We ran PET-MAD-S 1.6 (machine-learned potential) on InGa2AlSb4 in R3m and found that its average volume per atom is 31 Å3/atom.
We ran PBEsol on ordered Hf0.5Zr0.5Se2 in I-4m2, #119 (P = 3 GPa) and found that its average volume per atom is 24 Å3/atom.
We ran PET-OMAD-S (machine-learned potential) on InGa2PBi2 in I-4m2, #119 (biaxial ε∥ = +1.5%, (001) plane) and found that its ΔE vs. the undeformed cell is 2.128 meV atom⁻¹ and its average of the two in-plane principal stresses (tension taken as positive) is 0.768 GPa.
When cubic perovskite SrNbO3 in Pm-3m, #221 (-1.5% [110] uniaxial strain, lateral dimensions fixed) is calculated with PET-OMAD-S (machine-learned potential), the ΔE vs. the undeformed cell is 2.565 meV atom⁻¹ and the stress along the uniaxial loading direction (positive for tension) is -4.293 GPa.